Computed values

r²SCAN+rVV10 predicts that the (100) surface of SrCa$_2$Ru$_2$O$_7$ in #36 has a specific surface energy of 1.07 J/m2. r2SCAN gives the (201) surface of ScNb$_3$C$_4$ in #65 a specific surface energy of 1.53 J/m2. r²SCAN+rVV10 predicts that the (001) surface of VMo2N5 in Cmcm has a specific surface energy of 0.77 J/m2. r2SCAN gives the (114) surface of Na$_2$Ir$_2$O$_7$ in #109 a specific surface energy of 0.95 J/m2. r²SCAN+U+rVV10 predicts that the (20$\bar{1}$) surface of Na$_2$Co$_5$O$_{10}$ in #12 has a specific surface energy of 1.00 J/m2. r2SCAN gives the (101) surface of CrSn$_6$Ge$_6$Te$_{13}$ in #1 a specific surface energy of 0.24 J/m2. r2SCAN predicts that the (001) surface of BaCa$_7$Te$_8$F$_{48}$ in #107 has a specific surface energy of 0.17 J/m2. r2SCAN predicts that the (02-21) surface of Sc2HfTaOs4 in R-3m has a specific surface energy of 3.04 J/m2.